Computed values

[r2SCAN] 180° DW on (010) in o-ZrO₂ (Pca21), tetragonal pattern retained, polar layers in registry, +1% biaxial strain perpendicular to the polar axis (remark: not checked against measurements): DW energy = 256.9 mJ/m², areal energy barrier for the whole domain wall to move by one step, oxygen not leaving its cation tetrahedron = 16.6 mJ/m², change of P across the DW, with O remaining inside its cation tetrahedron = 94.6 μC/cm²